Hf(NEt2)4 adsorbed on α-cristobalite SiO2(101) with 2.4 OSiMe3 and 2.4 OH per nm², coverage 0.61 per nm², intact / rev-vdW-DF2//r2SCAN+rVV10 (remark: not checked against measurements; one of several forms of this termination) / adsorption energy (negative if bound): -0.76 eV